- isolated silver atom on a free-standing hexagonal BN monolayer with a quadruple vacancy, formed by removing one N atom and the three atoms bonded to it: RPBE on r2SCAN+rVV10 geometries (remark: the same calculation in r2SCAN+rVV10 missed its lab check) maximum binding energy over all sites, relative to the free atom (positive = bound) 2.10 eV, energy at the top of the pass-through barrier, relative to the atom far from the sheet -2.06 eV, energy at the most stable site relative to an adatom on the pristine sheet -2.33 eV, energy relative to an adatom on the pristine sheet at the transition state for passing through -2.28 eV
- one Ir atom on free-standing graphene with a six-atom hole (one ring) whose 6 rim atoms each carry one H: RPBE on r2SCAN+rVV10 geometries (remark: the same calculation in r2SCAN+rVV10 missed its lab check; a lower state that displaces an atom of the sheet isn't counted) maximum binding energy over all sites, relative to the free atom (positive = bound) 1.55 eV, energy at the most stable site relative to an adatom on the pristine sheet -0.90 eV
- isolated Cs atom on suspended single-layer h-BN containing a hexavacancy whose 6 edge atoms are each passivated by one H: RPBE on r2SCAN+rVV10 geometries (remark: the same calculation in r2SCAN+rVV10 missed its lab check) maximum binding energy over all sites, relative to the free atom (positive = bound) -0.06 eV, energy at the top of the pass-through barrier, relative to the atom far from the sheet 2.66 eV, energy at the most stable site relative to an adatom on the pristine sheet -0.04 eV, energy relative to an adatom on the pristine sheet at the transition state for passing through 2.56 eV
- one Mg atom on free-standing pristine monolayer 1T-SnS2: HSE06+rVV10 on r2SCAN+rVV10 geometries (remark: the same calculation in r2SCAN+rVV10 missed its lab check) maximum binding energy over all sites, relative to the free atom (positive = bound) 2.16 eV
- copper (Fm-3m, No. 225), interstitial-substitutional B-P pair (P on the Cu site), supercell size: 108 sites: PBEsol on rescaled r2SCAN geometries (remark: not checked against measurements; the lone B has another site of nearly the same energy) binding energy Eb in the most energetically favorable arrangement identified (positive values indicate attraction) 0.403 eV
- Fe adatom on a free-standing 1H-WSe2 monolayer with a nearest-neighbour Se divacancy in the top layer: r2SCAN+rVV10 (remark: this method missed its lab check) maximum binding energy over all sites, relative to the free atom (positive = bound) 4.00 eV, energy at the top of the pass-through barrier, relative to the atom far from the sheet -1.05 eV, energy at the most stable site relative to bulk Fe 0.89 eV, E_f of the penetration transition state (μ_Fe = bulk Fe) 3.84 eV, energy at the most stable site relative to an adatom on the pristine sheet -2.71 eV, energy relative to an adatom on the pristine sheet at the transition state for passing through 0.24 eV
- Pt adatom on a free-standing 1H-MoTe2 monolayer containing a single top-layer Te vacancy: HSE06+rVV10 on r2SCAN+rVV10 geometries (remark: the same calculation in r2SCAN+rVV10 missed its lab check) maximum binding energy over all sites, relative to the free atom (positive = bound) 6.12 eV, energy at the top of the pass-through barrier, relative to the atom far from the sheet -2.75 eV, energy at the most stable site relative to an adatom on the pristine sheet -2.62 eV, energy relative to an adatom on the pristine sheet at the transition state for passing through 0.75 eV
- single Ru atom on freestanding 1H-MoSe2 monolayer with an Se divacancy formed by removing the top and bottom Se atoms of one column: HSE06+rVV10 on r2SCAN+rVV10 geometries (remark: the same calculation in r2SCAN+rVV10 missed its lab check) maximum binding energy over all sites, relative to the free atom (positive = bound) 4.50 eV, energy at the top of the pass-through barrier, relative to the atom far from the sheet -3.15 eV, energy at the most stable site relative to an adatom on the pristine sheet -2.33 eV, energy relative to an adatom on the pristine sheet at the transition state for passing through -0.97 eV
- one Cu atom on suspended graphene with a C mono-vacancy under 6% tensile biaxial strain: RPBE on r2SCAN+rVV10 geometries (remark: the same calculation in r2SCAN+rVV10 missed its lab check) maximum binding energy over all sites, relative to the free atom (positive = bound) 4.44 eV, energy at the top of the pass-through barrier, relative to the atom far from the sheet -4.14 eV, energy at the most stable site relative to an adatom on the pristine sheet -4.29 eV, energy relative to an adatom on the pristine sheet at the transition state for passing through -3.99 eV
- single Mo adatom on freestanding graphene with a trivacancy (V3): HSE06+rVV10 on r2SCAN+rVV10 geometries (remark: the same calculation in r2SCAN+rVV10 missed its lab check) maximum binding energy over all sites, relative to the free atom (positive = bound) 7.84 eV, energy at the most stable site relative to an adatom on the pristine sheet -7.58 eV
- elemental silver (Fm-3m, No. 225), In-Pd complex formed by replacing two Ag atoms with one In and one Pd, supercell size: 108 sites: RPBE on rescaled r2SCAN geometries (remark: the same calculation in r2SCAN missed its lab check on indium's pairs in Cu and Ag) binding energy Eb in the most energetically favorable arrangement identified (positive values indicate attraction) 0.094 eV
- single Pt atom on free-standing monolayer 1H-TaS2 with a single Ta vacancy: RPBE on rev-vdW-DF2 geometries (remark: the same calculation in r2SCAN+rVV10 missed its lab check) maximum binding energy over all sites, relative to the free atom (positive = bound) 7.78 eV, energy at the top of the pass-through barrier, relative to the atom far from the sheet -7.44 eV, energy at the most stable site relative to an adatom on the pristine sheet -4.70 eV, energy relative to an adatom on the pristine sheet at the transition state for passing through -4.36 eV